Calculated properties

| formula | system | method | remark | energy of reaction for ligand uptake [eV] |
|---|---|---|---|---|
| alpha-AlF$_3$ (01-12), 6-fold coordinated site | reaction AlH2* + F* + H2(g) → AlH3* + HF(g) at a top Al atom (originally bonded to 6 F), 1.92 nm² surface cell | rev-vdW-DF2//r2SCAN+rVV10 | not checked against measurements | 2.11 |